Computed values

- GaAs, sulfur dopant on an arsenic site next to an arsenic-on-gallium antisite defect, defect charge +1, point group C3v: RPBE at r2SCAN's lattice mean S–Ga distance over 3 neighbors of the defect S atom in a 64-site cell with one k-point 2.364 Å